Ti2TaNi2PdGe3 [Amm2] / PET-OMat-S (machine-learned potential) / shear modulus (Hill average) 67.85 GPa / Young's modulus (Hill average) 178.7 GPa / highest zone-centre vibration of the computed cell 280.1 cm⁻¹ / energy of mixing from Ti2TaPd3Ge3 and Ti2TaNi3Ge3 in the Amm2 structure -1.64 meV/atom / Poisson's ratio (Hill average) 0.317 / longitudinal speed of sound in a polycrystal 5.303 km/s
ordered Sn0.5Ge0.5Se [P21/m], nanosheet, thickness 1 layer / rev-vdW-DF2 / mean electron mass 0.18 electron masses